First-principles data

InGaZnO₄ in the amorphous state, In atom (neighbours O at 2.11, 2.12, 2.13 and 2.27 Å; nearest metal Zn at 3.04 Å; 2.05 Å from the defect) with the most spin in its sphere at an O vacancy (charge +1; the missing O was bonded to 1 In and 3 Zn; nearest metals Zn at 2.0 Å, In at 2.1 Å, Zn at 2.2 Å, Zn at 2.5 Å and Zn at 3.4 Å) by DFT-r2SCAN (remark: a learned potential made the glass; it may ionize in a larger cell; this form is never the stable one in HSE06) => s contribution to the local spin moment in the PAW sphere 0.089 electrons, p-orbital spin population in the atom's PAW sphere 0.050 electrons, net spin of d character in the atom's projector augmented-wave sphere 0.007 electrons